Calculated properties

- h-BaTiO₃ (101̄0) surface, outermost layer a half-occupied layer of Ba₂Ti₂, subsurface O, from the bulk band edges: HSE06 electron affinity 0.89 eV [experimental value: BaTiO3 (P4mm): electron affinity 3.82 eV]
- CaGeO₃ in P1̄, No. 2, germanium-on-calcium antisite, 2i site at (0.07, 0.43, 0.17): HSE06 (remark: further charges may be stable) (+2/0) transition level above the valence band 3.31 eV, (+2/0) transition level below the conduction band 1.92 eV
- Ti₈S₃ (201̄) surface in C2/m, No. 12, outermost layer TiS, subsurface Ti: r2SCAN vacuum work function 3.70 eV
- SrSi₀.₃₇₅Ge₀.₆₂₅O₃ in C2/c, No. 15, chemically disordered alloy: r2SCAN formation energy per atom -2.80 eV/atom
- rutile-type IrO₂, dilute titanium dopant on an iridium site: r2SCAN heat of solution ΔH_sol at the solubility limit 0.49 eV, volume change -0.5 Å³ per solute atom
- Y5S7 in C2/m, (101) surface, ending in S over S, S and Y: r2SCAN tensile surface stress τ averaged over in-plane directions 1.1 N/m
- Zr(PO₄)F in C2/c, No. 15, aluminum dopant on a zirconium site: r²SCAN with HSE06 band edges (remark: further charges may be stable) (0/−1) acceptor level above the valence band 1.83 eV, (0/−1) acceptor level below the conduction band 4.30 eV
- Be₂PN₃ in Cmc2₁, No. 36, oxygen dopant on a nitrogen site, site multiplicity 8, Wyckoff letter b, coordinates 0.16, 0.17, 0.38: HSE06 (+1/−1) transition level above the valence band 4.83 eV, (+1/−1) transition level below the conduction band 1.50 eV